DFT (r2SCAN) run on one additional Br atom incorporated in an amorphous Ru₅₀Ta₅₀ matrix, averaged over structural models, ZPE neglected (remark: not checked against measurements; the chain of hops may not join up in DFT; for H in metallic glasses such barriers are mostly above the measured ones; a learned potential made the glass) finished: overall activation barrier per atom for permeation from Br₂ in the gas phase = 4.32 eV
DFT (r2SCAN) run on one additional N atom incorporated in an amorphous Ta₄N matrix, in one cell, at the highest saddle of the easiest endless path, with nearby atoms Ta 2.02, Ta 2.12, Ta 2.15, Ta 2.33, Ta 2.33 Å away, without zero-point energy (remark: not checked against measurements; exchange with the host's own atoms wasn't searched, and may be easier; for H in metallic glasses such barriers are mostly above the measured ones; a learned potential made the glass) finished: overall activation barrier per atom for permeation from N₂ in the gas phase = -0.75 eV, activation energy of the diffusion coefficient = 2.17 eV